Calculated properties

According to r²SCAN, S on C's site next to interstitial O in 4H-SiC in P63mc (in its lowest form at each charge) (remark: not checked against measurements) has a minimum principal component of the elastic dipole tensor for q = 0 (positive = expansive) of 24.0 eV, a second-largest principal component of the elastic dipole tensor for charge state 0 (positive if the defect expands the lattice) of 25.1 eV and a P_1 in the 0 charge state (elastic dipole principal values ordered P_1 ≥ P_2 ≥ P_3, positive for dilatation of the crystal) of 28.6 eV.